Computed values

LiSrCa4BiS2F10 (space group #107)
functional: r2SCAN+rVV10
volume: 15 Å³/atom

Mn6AlSi (space group #123)
functional: phonons alone in PBEsol, with the spins held in order, at 300 K
remark: relaxed again to a volume 9% smaller than its try's
phonon-limited mean free path of electrons at 300 K: 3.5 nm
phonon-limited resistivity at 300 K: 46.27 μΩ cm

Ag3CdIn4 (11-20) surface (space group #166)
functional: r2SCAN+rVV10
work function: 4.1 eV

α-zinc phosphate (space group #15)
functional: r2SCAN
magnetic moment: 0.0 μB/atom

Mg4Ni6Ge2AsO16 (space group #166)
functional: r2SCAN+U
formation energy: -1.9 eV/atom

Cu2TiTe3 (space group #44), temperature: 600, bands: hse06, carriers: holes, doping: 19
functional: perturbation theory (r2SCAN)
electronic permittivity, as AMSET was given it: 11.3

Zn2ZrTiN4 (space group #156)
functional: PBEsol
magnetic moment: 0.0 μB/atom

LaZnGa2AlP4O (space group P63mc)
functional: PBEsol
formation energy: -1.0 eV/atom

germanium arsenide (space group #55)
functional: HSE06
formation energy: -0.1 eV/atom

Ga3AsS3 (space group #160)
functional: r2SCANh
magnetic moment: 0.0 μB/atom

CsHgGaTe3 (space group C2/c), temperature: 300
functional: Boltzmann equation in PET-MAD, on a structure that the potential relaxed and DFT didn't
share of the lattice thermal conductivity that is tunnelling between modes at 300 K by the Boltzmann equation in a learned potential: 32.00 %
share of the heat-carrying phonons' scattering that is by four-phonon collisions at 300 K by the Boltzmann equation in a learned potential: 15.0 %
free path beyond which half of the heat is carried at 300 K by the Boltzmann equation in a learned potential: 16.9 nm
lattice thermal conductivity along a at 300 K by the Boltzmann equation in a learned potential: 0.41 W/(m K)
lattice thermal conductivity along b at 300 K by the Boltzmann equation in a learned potential: 0.40 W/(m K)
lattice thermal conductivity along c at 300 K by the Boltzmann equation in a learned potential: 0.23 W/(m K)

BaSeF (space group #12)
functional: r2SCAN
formation energy: -2.9 eV/atom